DFT results

crystal	symmetry	system	method	result
FeAuSb4	P2_1/c, #14	Pd_Au, site fraction 1/4	DFT (PBEsol)	average DOS within approximately ±0.4 eV of the Fermi level 0.614 states/eV per atom
HfZr3N4	C2/m	C substituting for N (next to 1 Hf and 5 Zr), 6.25% C	DFT (PBEsol)	average DOS within approximately ±0.4 eV of the Fermi level 0.323 states/eV per atom
TaWS4	R3m, #160	P_S (site 4 of 4), site fraction 1/16	r2SCAN+D3(BJ)	average DOS within approximately ±0.4 eV of the Fermi level 0.315 states/eV per atom
Zr6AuGa	Pm-3, #200	Zn_Ga, site fraction 1/4	hybrid DFT (HSE06)	average DOS within approximately ±0.4 eV of the Fermi level 0.695 states/eV per atom
Y5Sc3	P4mm	neutral Sc-on-Y antisite (site 2 of 4), 32-atom cell	hybrid DFT (HSE06)	average DOS within approximately ±0.4 eV of the Fermi level 1.470 states/eV per atom
Zr2Si	I4/mcm, #140	Al_Zr, site fraction 1/16	DFT (PBEsol)	average DOS within approximately ±0.4 eV of the Fermi level 0.627 states/eV per atom
Sn4Bi2P	R-3m, #166	Sn_i (q = 0), 28-atom simulation cell	OFR2	average DOS within approximately ±0.4 eV of the Fermi level 0.402 states/eV per atom
CrCuAl2	P4/mmm, #123	Al_Cr (q = 0), 32-atom simulation cell	hybrid DFT (HSE06)	average DOS within approximately ±0.4 eV of the Fermi level 0.273 states/eV per atom; spin polarization near the Fermi level 0.59 %; total spin moment per cell 22.71 μB; maximum atom-resolved spin moment 3.361 μB